We ran G0W0 from r2SCAN on Ag2HgGeTe2S2 (C2) and found that its n-type Fermi surface complexity factor N_v*K* from G0W0 is 0.9, its G0W0 electron effective mass along the lightest direction is 0.12 m0, its G0W0 electron effective mass along the heaviest direction is 0.16 m0, its assured G₀W₀ conduction-band complexity factor is 0.9 and its assured electron density-of-states effective mass (G0W0) is 0.12 m0. When Rb4ZnP2 (R-3m) is calculated with G0W0 from r2SCAN, the n-type Fermi surface complexity factor N_v*K* from G0W0 is 1, the G0W0 electron effective mass along the lightest direction is 0.28 m0, the G0W0 electron effective mass along the heaviest direction is 0.31 m0, the assured G₀W₀ conduction-band complexity factor is 1 and the assured electron density-of-states effective mass (G0W0) is 0.29 m0. We ran G0W0 from r2SCAN on paraelectric SrBi2Ta2O9 (I4/mmm) and found that its n-type Fermi surface complexity factor N_v*K* from G0W0 is 1.2, its G0W0 electron effective mass along the lightest direction is 0.76 m0, its G0W0 electron effective mass along the heaviest direction is 4.00 m0, its assured G₀W₀ conduction-band complexity factor is 1.2 and its assured electron density-of-states effective mass (G0W0) is 1.15 m0. When TlBa2NbO6 (R-3) is calculated with G0W0 from r2SCAN, the n-type Fermi surface complexity factor N_v*K* from G0W0 is 2.9, the G0W0 electron effective mass along the lightest direction is 0.34 m0, the G0W0 electron effective mass along the heaviest direction is 0.35 m0, the assured G₀W₀ conduction-band complexity factor is 2.9 and the assured electron density-of-states effective mass (G0W0) is 0.70 m0. When PdZrS2 (P3m1) is calculated with G0W0 from r2SCAN, the n-type Fermi surface complexity factor N_v*K* from G0W0 is 2.9, the G0W0 electron effective mass along the lightest direction is 0.99 m0, the G0W0 electron effective mass along the heaviest direction is 2.40 m0, the assured G₀W₀ conduction-band complexity factor is 2.8 and the assured electron density-of-states effective mass (G0W0) is 2.45 m0. When TlScS2 (R-3m) is calculated with G0W0 from r2SCAN, the n-type Fermi surface complexity factor N_v*K* from G0W0 is 3.6, the G0W0 electron effective mass along the lightest direction is 0.58 m0, the G0W0 electron effective mass along the heaviest direction is 0.81 m0, the assured G₀W₀ conduction-band complexity factor is 3.6 and the assured electron density-of-states effective mass (G0W0) is 1.66 m0. When SrTa2O6 (P4/mmm) is calculated with G0W0 from r2SCAN, the n-type Fermi surface complexity factor N_v*K* from G0W0 is 2.1, the G0W0 electron effective mass along the lightest direction is 0.30 m0, the G0W0 electron effective mass along the heaviest direction is 6.23 m0, the assured G₀W₀ conduction-band complexity factor is 2.1 and the assured electron density-of-states effective mass (G0W0) is 0.72 m0. When KNbS2 (P-6m2) is calculated with G0W0 from r2SCAN, the n-type Fermi surface complexity factor N_v*K* from G0W0 is 6.9, the G0W0 electron effective mass along the lightest direction is 0.63 m0, the G0W0 electron effective mass along the heaviest direction is 1.15 m0, the assured G₀W₀ conduction-band complexity factor is 6.5 and the assured electron density-of-states effective mass (G0W0) is 2.86 m0.